- Al(N(CH3)2)3 adsorbed on Al/Sc-terminated Al3Sc(111) precovered with 5.4 I per nm², lateral cell area: 2.03 nm²: rev-vdW-DF2 (remark: the surface itself rearranges) shortest N–Al bond length between adsorbate and surface 2.07 Å, longest Al-N bond length in the adsorbate 1.93 Å, longest C-N bond length in the adsorbate 1.49 Å